Calculated properties

- Co(CO)3(NO)* on CoSi2(111) (Si-terminated) with 5.4 Co per nm² pre-adsorbed, cell cross-section 1.12 nm^2: optB88-vdW//rev-vdW-DF2 (remark: the same calculation in rev-vdW-DF2 missed its lab check on clean surfaces; an adsorbed state may be short-lived; it may split as it lands) E_ads (negative if bound) -2.81 eV
- amorphous InGaZnO4 with a surface OH density of 6.9 nm⁻², C atom (in C7H11NZr; bonded to H, 2 C and Zr; one of 5 alike) of the adsorbed product of the step O-H* + O-Zr(C5H5)(NMe2)2* → (O)2Zr(C5H5)(NMe2)* + HNMe2 (earlier: ZrCp(NMe2)3 binds at O-H and loses NMe2 as HNMe2), 0.86 nm⁻² coverage: r2SCAN+rVV10 (remark: one small patch, and a learned potential made the glass; the surface is metastable, as it has a lower form; the product may have lower forms) length of the C–H bond 1.08 angstrom, shortest C-C bond distance 1.41 angstrom, max. C-C bond distance 1.42 angstrom, length of the C–Zr bond 2.57 angstrom, height above the topmost non-hydrogen atom of the adsorbate-free surface 2.7 angstrom
- gas-phase dissociative electron attachment e⁻ + MnCp(CO)2(NCMe) → MnCp(CO)2⁻ + MeCN, NCMe: acetonitrile: r2SCAN-D4//ωB97X-D3(BJ) (remark: not checked against measurements; the double hybrid and the other functionals disagree) E_th (thermochemical, 0 K) -0.21 eV
- beta-gallium oxide (C2/m), Mg-Mg pair (Mg_Ga–Mg_Ga), charge +1, spin 3/2, on the Ga site with 6 O at a mean 2.00 Å and the Ga site with 6 O at a mean 2.00 Å, about C1 symmetry, nucleus: Mg with 6 O at 1.97 to 2.15 Å, part of the defect, 2.15 Å from the atom with the most spin: r2SCAN on HSE06 geometries magnesium-25 quadrupole coupling constant eQV_zz/h -9.09 MHz, Voronoi atomic spin population ρ -0.009 electrons
- 4H-silicon carbide, F-Mg pair (F_i–Mg_Si), 4H polytype, charge 0, Cs symmetry, local vibrational mode: the 2nd highest of 6, mainly a stretch of C-F: r²SCAN (remark: may lie within the host's longitudinal optical band) harmonic frequency 968 cm^-1, harmonic mode frequency ω (defect Mg as ²⁶Mg instead of ²⁴Mg) 967 cm^-1
- 2H-tungsten diselenide (P6_3/mmc), H-Nb pair (H_i–Nb_W), 2H polytype, at the measured lattice, charge 0, C2v symmetry, local vibrational mode: the 2nd highest of 4: r²SCAN harmonic frequency 1358 cm^-1, harmonic frequency with the defect's H replaced by D 962 cm^-1
- α-Al2O3 (R-3c), Ca on Al's site next to interstitial H, charge +2, spin 1, about C1 symmetry, nucleus: O with 4 Al at 1.87 to 2.19 Å and 1 O at 2.15 Å, with the most spin: HSE smallest-magnitude principal value of the ¹⁷O hyperfine tensor 14.7 MHz, oxygen-17 hyperfine interaction tensor eigenvalue with the middle absolute value 14.8 MHz, ¹⁷O principal hyperfine coupling constant (largest in magnitude) -115 MHz, core correction A_1c to the ¹⁷O Fermi-contact hyperfine coupling 36.4 MHz
- thermal ALD of Rh on Rh(211) from Rh(EtCp)(cod), then O3, doses: 10 Pa for 2 s then 100 Pa for 10 s, with 5 s purges, cod: 1,5-cyclooctadiene: a mean-field microkinetic model on optB88-vdW//rev-vdW-DF2 (worse than guessing on published processes) (remark: this model missed its lab check; depends on steps whose barriers are unknown; every site acts as a step edge in the model; the precursor already loosens a ligand as it lands; the model has no sink for the precursor's carbon, so any that stays limits growth; crowding rests on a rough rule; saturation is unsure, as dense layers rebuild the surface; near this end, the cycles swing, perhaps falsely, and their mean is taken) low-temperature edge of the ALD window for temperatures scanned from 50 to 400 °C 200 °C
- reaction SiH3CH3* → CH3* + SiH3* on Co/Si-terminated CoSi(100) precovered with 3.2 Me-amd per nm², 1.56 nm² cell, Me-amd: N,N'-dimethylacetamidinate: optB88-vdW//rev-vdW-DF2 (remark: the same calculation in rev-vdW-DF2 missed its lab check on clean surfaces' barriers; the layer has a lower arrangement that the search missed; the clean surface was searched harder than the layer; the clean surface's cell may differ in width; the clean surface's value is doubtful) E_TS(covered) − E_TS(clean), both relative to the gas phase 1.13 eV
- Si(100)-(2×1), with one F on each dimer atom, reacted C2H4 (inserted into a surface Si-Si bond), coverage 0.85 per nm²: r2SCAN on r2SCAN+rVV10 geometries (remark: other products may be lower) vacuum level (VL) shift due to the adsorbate, referenced to the adsorbate-free surface -0.67 eV
- the product complex of the gas-phase protolysis PtF6 + HCl → PtClF5 + HF, triplet: ωB97X-D3(BJ) net spin population on the first reactant fragment 1.22
- perovskite-type BaTiO3/CaTiO3 superlattice with (111) interfaces, alternating 3 and 1 cation layers, stress-free, space group P1, pseudocubic axes with a ≤ b ≤ c: PBEsol on r2SCAN+rVV10 geometries (remark: not checked against measurements) average a-axis dynamical effective charge of barium 2.74 e, mean Born charge of barium in the b direction 2.74 e, Born effective charge along c averaged over all Ba ions 2.85 e, average a-axis dynamical effective charge of calcium 2.54 e, mean Born charge of calcium in the b direction 2.56 e, Born effective charge along c averaged over all Ca ions 2.61 e